Simulation summary

1. NbTaSrCaBa$_2$O$_9$ (P3m1): N12 (remark: doubtful: it includes the strain energy of another functional's geometry) formation energy per atom -2.8 eV atom⁻¹
2. RbLi2BiBr3Cl3 (P1): LDA (remark: doubtful: it includes the strain energy of another functional's geometry) formation energy per atom -1.6 eV atom⁻¹
3. CsPbBr2Cl (Cmc21): r2SCAN formation energy per atom -1.7 eV atom⁻¹
4. YInTe$_2$ (yttrium indium telluride) (R-3m): SevenNet-l3i5 (machine-learned potential) formation energy per atom -1.0 eV atom⁻¹